1. cubic Gd₃O₆Sc (#206), (111)-oriented surface: r2SCAN ionisation energy 5.47 eV
2. hexagonal AlSc₂ (#194): r2SCAN shear modulus 51 GPa, tensile modulus 125 GPa
3. trigonal Al₇₂N₂₃O₇₂P (#156): r2SCAN mass per unit volume 3.73 g cm⁻³, energy above the convex hull of competing phases 82 meV/atom, cohesive energy of the solid 6.17 eV per atom
4. tetragonal LiY₄Zn₃ (#139), (001)-oriented surface: RPBE E_ads(H) from RPBE -0.63 eV, E_ads(S) from RPBE -3.83 eV, RPBE adsorption energy of H relative to that of S 3.20 eV
5. tetragonal N₄ZnZr₈ (#87), gallium at an interstitial site: r2SCAN (remark: with one Zn atom pushed out of its site) relaxation volume Ω_rel of an interstitial gallium atom 17.6 Å3
6. PbMg3Cd8Te12 (P1): HSEsol computed SOC-corrected band gap 1.24 eV, mass per unit volume 5.41 g cm⁻³, energy above the convex hull of competing phases 38 meV/atom
7. tetragonal BiC₃CoO₃ (#141), zirconium-for-bismuth substitution: r²SCAN+rVV10, against HSE06's band edges donor CTL below the CB minimum 0.93 eV, acceptor ionisation energy (EA − EV) 1.84 eV, deepest defect level measured from the nearest band edge 0.93 eV, photon energy ħω_max at the maximum of the defect emission band 1.42 eV, defect capture barrier Eb (classical) 1.20 eV
8. tetragonal AsSiTa (#129), (001)-oriented surface: r2SCAN meta-GGA (r2SCAN) adsorption energy for *H -0.09 eV, meta-GGA (r2SCAN) adsorption energy for *N 1.07 eV, E_ads(H) − E_ads(N) (r2SCAN) -1.17 eV
9. LiPdSn2 (Fm-3m): r²SCAN+rVV10 bulk elastic modulus 82 GPa
10. tetragonal Ba₂O₅Se (#107): HSE06 computed bandgap energy 3.86 eV
11. Ti2VC3 (Immm): r2SCAN mass per unit volume 5.22 g cm⁻³, energy above the convex hull of competing phases 22 meV/atom, cohesive energy of the solid 6.97 eV per atom, D(EF) 0.34 per eV per atom
12. triclinic Ag₁₂Al₁₂S₁₁Se₁₂Te (#1): r²SCANh computed bandgap energy 2.54 eV